Computed values

Task: estimate the rev-vdW-DF2 result for HfSe₂I₂ (P1̄, #2).
Answer: formation enthalpy -1.0 eV/atom

Q: What does HSE06 hybrid DFT give for a (112̄0) slab of Au₄In₂Sb (R3̄m, #166) (5.4 Å film)?
A: The computed bandgap is 0.0 eV.